DFT results

gaseous GaMe2(iPr-amd), name: (N,N'-diisopropylacetamidinato)dimethylgallium by r²SCAN-D4//ωB97X-D3(BJ) (remark: not checked against measurements; the ion is at best metastable) => vertical detachment energy of the anion 0.39 eV
gaseous Cr(CO)5(NCMe), name: (acetonitrile)pentacarbonylchromium by r²SCAN-D4//ωB97X-D3(BJ) (remark: not checked against measurements) => vertical detachment energy of the anion (weakly bound fragments) 3.00 eV